DFT results

We ran HSE06 on RuAlGa (space group Fdd2) and found that its average bond length from Ga to its 10 closest atoms is 2.648 angstrom.